Q: What does AM05 give for SnAgPtSb [Pmn2<sub>1</sub>] (remark: doubtful: it includes the strain energy of another functional's geometry)?
A: The formation energy per atom is -0.16 eV per atom.

Q: What does PBE give for ordered In<sub>0.375</sub>Ga<sub>0.5</sub>Al<sub>0.125</sub>As [Pm]?
A: The formation energy per atom is -0.30 eV per atom.

Task: estimate the PBEsol result for SnCd3S4 [Cmmm].
Answer: formation energy per atom -0.51 eV per atom

Q: What does SCAN give for NiPtTi<sub>2</sub>Si<sub>2</sub> [P2<sub>1</sub>/m] (remark: doubtful: it includes the strain energy of another functional's geometry)?
A: The formation energy per atom is -1.04 eV per atom.

Task: estimate the PBE result for ordered Ta<sub>0.75</sub>Nb<sub>0.25</sub>O<sub>2</sub> [P2/m].
Answer: formation energy per atom -2.59 eV per atom

Q: What does PET-OMAD-S (machine-learned potential) give for α-Cs<sub>3</sub>Sb<sub>2</sub>Cl<sub>9</sub> [P321]?
A: The formation energy per atom is -1.47 eV per atom.

Q: What does LDA give for AuScNI [R3m]?
A: The formation energy per atom is -0.87 eV per atom.

Task: estimate the LDA result for ordered SrZr<sub>0.5</sub>Ti<sub>0.5</sub>O<sub>3</sub> [P4mm] (remark: doubtful: it includes the strain energy of another functional's geometry).
Answer: formation energy per atom -3.59 eV per atom